At the transition-state theory on ωB97M-V//r2SCAN+rVV10 level, the reaction Ni(CO)4 → Ni(CO)3* + CO (neutral ligand's displacement) on β-Si3N4(0001) with 6.0 NH2 and 6.0 NH per nm² (1.50 nm² cell) (remark: not checked against measurements) shows a log10 of the rate constant in s⁻¹ from the adsorbed state at 300 °C of 6.4 and a log10 of the rate constant in s⁻¹ from the adsorbed state at 400 °C of 7.6. At the transition-state theory on HSE06-D3(BJ)//r2SCAN+rVV10 level, the reaction O-Cr(C5H5)* + H2O → O-Cr(OH)* + CpH (co-reactant's ligand exchange; following O-H* + CrCp2 → O-Cr(C5H5)* + CpH; the grafted Cr is bonded to one O and one OH of the surface) on hydroxylated α-cristobalite SiO$_2$(101) with 4.9 single silanols per nm² (1.63 nm² cell) (remark: r2SCAN+rVV10 missed its lab check on barriers; a lower path may exist; the products lie above the transition state) shows a log10 of the rate constant in s⁻¹ from the adsorbed state at 300 °C of 3.7 and a log10 of the rate constant in s⁻¹ from the adsorbed state at 400 °C of 4.9. At the transition-state theory on ωB97M-V//r2SCAN+rVV10 level, the reaction Ge-H* + Si2Cl6 → Ge-Si(SiCl3)Cl2* + HCl (ligand exchange on a hydrogen-ended surface; SiCl3 = trichlorosilyl) on Ge(100)-(2×1), with one H on each dimer atom (1.28 nm² cell) (remark: not checked against measurements) shows a log10 of the rate constant in s⁻¹ from the adsorbed state at 300 °C of -3.1 and a log10 of the rate constant in s⁻¹ from the adsorbed state at 400 °C of -0.7. According to transition-state theory on HSE06-D3(BJ)//r2SCAN+rVV10 with a ωB97M-V cluster correction, the reaction F* + H* → HF(g) (recombinative desorption) at the two atoms of one dimer (Si-F and Ge-H) on otherwise Cl-terminated Si(001)-(2×1) (2.36 nm² cell) (remark: r2SCAN+rVV10 missed its lab check on barriers; the products lie above the transition state) has a decimal log of the per-second rate constant for surmounting the reaction barrier at 400 °C of -5.8, a decimal log of the per-second rate constant for surmounting the reaction barrier at 600 °C of -1.4, a decimal log of the per-second rate constant for surmounting the reaction barrier at 800 °C of 1.3 and a decimal log of the per-second rate constant for surmounting the reaction barrier at 1000 °C of 3.2. According to transition-state theory on HSE06-D3(BJ)//r2SCAN+rVV10, the reaction H* + H* → H2(g) (recombinative desorption) at two bonded surface atoms (Ga-H and Bi-H) on otherwise clean GaAs(110) (1.35 nm² cell) (remark: r2SCAN+rVV10 missed its lab check on barriers) has a log10 of k in 1/s for the activated step at a temperature of 400 °C of 7.5, a log10 of k in 1/s for the activated step at a temperature of 550 °C of 8.5 and a log10 of k in 1/s for the activated step at a temperature of 700 °C of 9.2. According to transition-state theory on HSE06-D3(BJ)//r2SCAN+rVV10, the reaction O-H* + AlMe2(OiPr) → O-AlMe(OiPr)* + CH4 (first ligand exchange) on monoclinic ZrO$_2$($\bar{1}$11), hydroxylated with 2.3 nm⁻² terminal OH, 2.3 nm⁻² bridging OH and 2.3 nm⁻² H$_2$O (1.33 nm² cell) (remark: r2SCAN+rVV10 missed its lab check on barriers; other bonds change too) has a log10 of the rate constant in s⁻¹ from the adsorbed state at 100 °C of 5.8, a log10 of the rate constant in s⁻¹ from the adsorbed state at 200 °C of 7.3, a log10 of the rate constant in s⁻¹ from the adsorbed state at 300 °C of 8.3 and a log10 of the rate constant in s⁻¹ from the adsorbed state at 400 °C of 9.0. According to transition-state theory on rev-vdW-DF2//r2SCAN+rVV10, the reaction Co(CO)3(NO) → Co(CO)2(NO)* + CO (neutral ligand's displacement) on monoclinic HfO$_2$($\bar{1}$11) with hydroxyl coverages of 2.3 OH/nm² (terminal) and 2.3 OH/nm² (bridging) (1.31 nm² cell) (remark: not checked against measurements; a higher saddle may lie on the way; a more strongly bound state lies off this path; the products lie above the transition state) has a log10 of the rate constant in s⁻¹ from the adsorbed state at 100 °C of 0.1, a log10 of the rate constant in s⁻¹ from the adsorbed state at 200 °C of 2.9, a log10 of the rate constant in s⁻¹ from the adsorbed state at 300 °C of 4.7 and a log10 of the rate constant in s⁻¹ from the adsorbed state at 400 °C of 6.0. At the transition-state theory on ωB97M-V//r2SCAN+rVV10 level, the reaction O-H* + O-AlCl2* → (O)2AlCl* + HCl (later ligand exchange; following O-H* + AlCl3 → O-AlCl2* + HCl; the grafted Al is bonded to one O and two OH of the surface) on amorphous Ta2O5 with 4.7 OH per nm² (1.27 nm² cell) (remark: r2SCAN+rVV10 missed its lab check on barriers; one patch of a glass that a learned potential made; the products lie above the transition state) shows a log10 of k in 1/s for the activated step at a temperature of 100 °C of -1.3, a log10 of k in 1/s for the activated step at a temperature of 200 °C of 1.7, a log10 of k in 1/s for the activated step at a temperature of 300 °C of 3.7 and a log10 of k in 1/s for the activated step at a temperature of 400 °C of 5.1. At the transition-state theory on HSE06-D3(BJ)//r2SCAN+rVV10 level, the reaction GaCl3(g) → GaCl2* + Cl* (dissociative adsorption; GaCl2 goes to the In adatom and Cl to the N rest atom) at an adatom and the nearest rest atom (bare In and bare N) on clean InN(000$\bar{1}$)-(2×2) with In adatoms (1.30 nm² cell) (remark: r2SCAN+rVV10 missed its lab check on barriers; a higher saddle may lie on the way; a spin crossing wasn't calculated) shows a log10 of the rate constant in s⁻¹ from the adsorbed state at 400 °C of -17.6, a log10 of the rate constant in s⁻¹ from the adsorbed state at 550 °C of -11.8 and a log10 of the rate constant in s⁻¹ from the adsorbed state at 700 °C of -7.8. According to transition-state theory on HSE06-D3(BJ)//r2SCAN+rVV10, the reaction OH* + H2S → SH* + H2O (surface group's replacement) on hydroxylated (001) surface of anatase TiO$_2$, bearing 4.7 terminal OH groups per square nanometre (1.28 nm² cell) (remark: not checked against measurements; the products lie above the transition state) has a log10 of the rate constant in s⁻¹ from the adsorbed state at 300 °C of 4.7 and a log10 of the rate constant in s⁻¹ from the adsorbed state at 400 °C of 5.8. According to transition-state theory on rev-vdW-DF2//r2SCAN+rVV10, the reaction BH2* → BH* + H* (decomposition of an adsorbed fragment; the group's H moves to a surface C atom that is bonded to its site) at the two atoms of one dimer (C-BH2 and bare C) on otherwise H-covered diamond(001)-2×1 (1.01 nm² cell) (remark: r2SCAN+rVV10 missed its lab check on barriers; the surface rearranged as it relaxed) has a log10 of k in 1/s for the activated step at a temperature of 700 °C of 7.6, a log10 of k in 1/s for the activated step at a temperature of 900 °C of 8.6 and a log10 of k in 1/s for the activated step at a temperature of 1100 °C of 9.3. According to transition-state theory on RPBE//r2SCAN+rVV10, the reaction O-H* + AlCl3 → O-AlCl2* + HCl (first ligand exchange) on wurtzite ZnO(10$\bar{1}$0), hydroxylated with 3.0 nm⁻² terminal OH, 3.0 nm⁻² bridging OH and 3.0 nm⁻² H$_2$O (1.34 nm² cell) (remark: r2SCAN+rVV10 missed its lab check on barriers; other bonds change too) has a log10 k$_{int}$ (k$_{int}$ in s⁻¹, from an intermediate) at 100 °C of 6.4, a log10 k$_{int}$ (k$_{int}$ in s⁻¹, from an intermediate) at 200 °C of 7.9, a log10 k$_{int}$ (k$_{int}$ in s⁻¹, from an intermediate) at 300 °C of 8.9 and a log10 k$_{int}$ (k$_{int}$ in s⁻¹, from an intermediate) at 400 °C of 9.6. At the transition-state theory on rev-vdW-DF2//r2SCAN+rVV10 level, the etch step *AlF + *N + HF(g) + H2O(g) → *AlF-F + *N-H + H2O(g), where F is shared with Al (HF splitting its H-F bond over AlF and N, with H2O as the proton's relay) on AlN(10$\bar{1}$0) surface passivated with one fluorine atom on every top-layer aluminum and one hydrogen atom on every top-layer nitrogen (0.93 nm² cell) (remark: not checked against measurements; the products lie above the transition state) shows a log10 of the rate constant in s⁻¹ for reaction from the adsorbed state at 25 °C of -27.0, a log10 of the rate constant in s⁻¹ for reaction from the adsorbed state at 250 °C of -11.0 and a log10 of the rate constant in s⁻¹ for reaction from the adsorbed state at 600 °C of -2.4. According to transition-state theory on r2SCAN+rVV10, the reaction TiCl2* → TiCl* + Cl* (further dissociation; following TiCl4 → TiCl3* + Cl* and then TiCl3* → TiCl2* + Cl*; the grafted Ti is bonded to four W of the surface) on clean tungsten (110) surface (1.13 nm² cell) (remark: not checked against measurements) has a log10 of k in 1/s for the activated step at a temperature of 100 °C of 3.2, a log10 of k in 1/s for the activated step at a temperature of 200 °C of 5.2, a log10 of k in 1/s for the activated step at a temperature of 300 °C of 6.5 and a log10 of k in 1/s for the activated step at a temperature of 400 °C of 7.4. At the transition-state theory on HSE06-D3(BJ)//r2SCAN+rVV10 with a CCSD(T) cluster correction level, the reaction Si-H* + Si3H8 → Si-SiH2(SiH3)* + SiH4 (ligand exchange on a hydrogen-ended surface) on 2×1-reconstructed Si(100) surface with each dimer atom capped by a single hydrogen atom (1.18 nm² cell) (remark: not checked against measurements) shows a log10 of the rate constant (s⁻¹) for reaction from the adsorbed state at 300 °C of -10.6 and a log10 of the rate constant (s⁻¹) for reaction from the adsorbed state at 400 °C of -7.3. According to transition-state theory on r2SCAN+rVV10, the reaction O-H* + WF6 → O-WF5* + HF (first ligand exchange) on hydroxylated α-Al$_2$O$_3$(0001), with 5.1 terminal OH and 5.1 bridging OH per nm² (1.37 nm² cell) (remark: this method missed its lab check on barriers; a lower path may exist) has a log10 of the rate constant (s⁻¹) for reaction from the adsorbed state at 400 °C of 7.5.